DFT results

Crystal & Symmetry & Functional & Magnetic moment per atom [Bohr magnetons per atom] \\
\hline
trigonal LiNi₂Al₃ & P3̄m1 & r²SCAN & 0.0 \\
BaSrO2 & Fd-3m & HSE & 0.0 \\
tetragonal KMgAs & P4/nmm & HSE & 0.0 \\
orthorhombic Mg(NH₂)₂ & Ibam & r²SCAN+D3 & 0.0 \\
CdSn5P4 & I4/m & GGA-PBEsol & 0.0 \\
cubic HfRu₂Be & Fm3̄m & r²SCAN & 0.0 \\
tetragonal CoNi₂ZnN & P4/mmm & r²SCAN & 0.4 \\
orthorhombic tellurium dioxide & Pbcn & GGA-PBE & 0.0 \\
CuZrTe2 & P-3m1 & r²SCAN & 0.0 \\
orthorhombic MgPdAl & Pnma & r²SCAN & 0.0 \\
thorutite (thorium titanate) & - & r²SCAN+D4 & 0.0 \\
Sr2SnGeO6 & I4/m & r²SCAN & 0.0 \\